Q: What does BEEF-vdW give for LiScZrCoCu2Al3 [Pm]?
A: The electronic density of states near the Fermi level (within about 0.2 eV) is 0.772 states/eV per atom.

Q: What does HSE give for Ta5CuAl4 [P4/mmm] (remark: doubtful: it includes the strain energy of another functional's geometry)?
A: The ΔH$_{f}$ is -0.21 eV per atom.

Q: What does r2SCAN+rVV10 give for PdAuAl$_{2}$ [C2/m, no. 12] (remark: doubtful: it includes the strain energy of another functional's geometry)?
A: The ΔH$_{f}$ is -0.59 eV per atom.

Task: estimate the r²SCAN result for Sc3Hf2N4 [R-3m] (+1% uniaxial strain along [0001]).
Answer: electronic density of states near the Fermi level (within about 0.2 eV) 0.314 states/eV per atom, strain-induced change in total energy 1.238 meV/atom and tension-positive uniaxial stress 2.936 GPa

Q: What does HSE06+D3 give for IBr$_{3}$ [P$\bar{1}$, no. 2] (pressure: 3 GPa)?
A: The distance from iodine to the furthest atom in its first coordination sphere is 2.892 angstrom and the volumetric change is -21.77 %.

Q: What does r²SCAN give for Mg$_{3}$BN$_{3}$ [P4/mmm, no. 123] (remark: doubtful)?
A: The hole effective mass (harmonic mean over directions) is 0.821 m_0.

Task: estimate the N12 result for Mg$_{2}$PdAu$_{3}$Zn$_{10}$ [Cm, no. 8].
Answer: computed E$_{g}$ 0.00 eV

Q: What does GGA-PBEsol give for Ni4AuSn [C2/m]?
A: The computed E$_{g}$ is 0.00 eV.

Q: What does r²SCAN give for In$_{5}$GaP$_{4}$Sb$_{2}$ [Cm, no. 8] (-0.8% biaxial strain parallel to (001))?
A: The distance from gallium to the furthest atom in its first coordination sphere is 2.628 angstrom and the strain perpendicular to the (001) plane is 0.661 %.

Task: estimate the HISS result for CsMnBr$_{3}$ [P6$_{3}$/mmc, no. 194] ((0001) biaxial strain, ε$_{∥}$ = +2%, ε$_{⊥}$ = 0) (remark: not the ground state).
Answer: computed E$_{g}$ 4.50 eV

Task: estimate the HSE result for SbGaO$_{3}$ [Cm, no. 8].
Answer: computed smallest valence-to-conduction band gap at the same k-point 4.318 eV

Q: What does MACE-MPA-0 (machine-learned potential) give for ZrTa$_{2}$Ti$_{3}$Ge$_{2}$Si [Amm2, no. 38]?
A: The Hill shear modulus is 93.83 GPa, the aggregate Young's modulus Y (VRH) is 237.9 GPa, the Poisson's ratio (Voigt–Reuss–Hill average) is 0.268, the longitudinal acoustic velocity (polycrystalline average) is 5.875 km/s, the v$_{t}$ (polycrystal) is 3.310 km/s and the Debye temperature derived from elastic moduli is 429.8 K.